Computed values

Al2Ti (Cmmm, No. 65), 0.2 at.% excess Al, with the a axis shorter than b by PBEsol + transition-state theory with r2SCAN vibrations (remark: the same calculation in r2SCAN missed its lab check on diffusion in compounds; a lower path may exist) => Ea(Ti, ∥ c, 300 °C) for net transport, non-tracer 3.39 eV, log₁₀(Dc / cm² s⁻¹) for net Ti transport at 100 °C (non-tracer) -48.8, log₁₀(Dc / cm² s⁻¹) for net Ti transport at 300 °C (non-tracer) -32.9, log₁₀(Dc / cm² s⁻¹) for net Ti transport at 400 °C (non-tracer) -28.4
Al3Ti (titanium trialuminide) (I4/mmm, No. 139), 0.2 at.% excess Ti, D022 structure by r2SCAN + transition-state theory with r2SCAN vibrations (remark: this method missed its lab check on diffusion in compounds; uses lower magnetic states in which it wasn't relaxed; a lower path may exist) => Ea(Ti, ∥ c, 300 °C) for net transport, non-tracer 3.67 eV, log₁₀(Dc / cm² s⁻¹) for net Ti transport at 100 °C (non-tracer) -51.9, log₁₀(Dc / cm² s⁻¹) for net Ti transport at 300 °C (non-tracer) -34.6, log₁₀(Dc / cm² s⁻¹) for net Ti transport at 400 °C (non-tracer) -29.8, c-axis diffusion prefactor D0 for net mass transport of Ti (non-tracer) 0.005 cm²/s, activation volume for net-transport (non-tracer) diffusion of Ti along the c axis 1.07 atomic volumes
TiSi2 (Cmcm), stoichiometric crystal by r2SCAN + transition-state theory with r2SCAN vibrations (remark: this method missed its lab check on diffusion in compounds; leaves out a mechanism that could be faster; a lower path may exist) => activation energy for net-transport (not tracer) diffusion of Ti along the a axis at 300 °C 4.20 eV, lg D of Ti parallel to a at 100 °C, mass-transport diffusivity rather than tracer diffusivity, D in cm² s⁻¹ -56.1, lg D of Ti parallel to a at 300 °C, mass-transport diffusivity rather than tracer diffusivity, D in cm² s⁻¹ -36.3, lg D of Ti parallel to a at 400 °C, mass-transport diffusivity rather than tracer diffusivity, D in cm² s⁻¹ -30.8, frequency factor D0 for net Ti transport along a (not the tracer value) 4 cm²/s, ΔV* for Ti diffusion ∥ a (net transport, not tracer) 1.61 atomic volumes
TiSi (titanium monosilicide) (Pnma, No. 62), 0.2 at.% excess Si by r2SCAN + transition-state theory with r2SCAN vibrations (remark: this method missed its lab check on diffusion in compounds; leaves out a mechanism that could be faster; a lower path may exist) => activation energy for net-transport (not tracer) diffusion of Ti along the a axis at 300 °C 3.51 eV, lg D of Ti parallel to a at 100 °C, mass-transport diffusivity rather than tracer diffusivity, D in cm² s⁻¹ -51.3, lg D of Ti parallel to a at 300 °C, mass-transport diffusivity rather than tracer diffusivity, D in cm² s⁻¹ -34.8, lg D of Ti parallel to a at 400 °C, mass-transport diffusivity rather than tracer diffusivity, D in cm² s⁻¹ -30.2, frequency factor D0 for net Ti transport along a (not the tracer value) 0.0001 cm²/s, ΔV* for Ti diffusion ∥ a (net transport, not tracer) 1.37 atomic volumes
Ti5Si3 (pentatitanium trisilicide) (P63/mcm, No. 193), 0.2 at.% excess Si by RPBE + transition-state theory with r2SCAN vibrations (remark: the same calculation in r2SCAN missed its lab check on diffusion in compounds; a lower path may exist) => local Arrhenius slope −kB ∂ln D/∂(1/T) at 300 °C for net-transport, non-tracer D of Ti within the basal plane 4.51 eV, log10 of the mass-transport (not tracer) diffusion coefficient of Ti in cm²/s at 100 °C in the basal plane -62.2, log10 of the mass-transport (not tracer) diffusion coefficient of Ti in cm²/s at 300 °C in the basal plane -40.9, log10 of the mass-transport (not tracer) diffusion coefficient of Ti in cm²/s at 400 °C in the basal plane -35.0